First-principles data

With HSE, we obtain for a sheet of InGaSeTe (remark: doubtful) an EA of 4.33 eV.
Calculations on an ultrathin sheet of gallium(II) sulfide with r²SCAN yield an EA of 3.70 eV.
Calculations on an ultrathin sheet of SbInSeTe₂ (same cell size and shape as SbBiSeTe₂) with DFT-LDA (remark: doubtful) yield an EA of 4.60 eV.
Calculations on an ultrathin sheet of Mo₂S₃Se with GGA-PBEsol (remark: doubtful) yield an EA of 3.88 eV.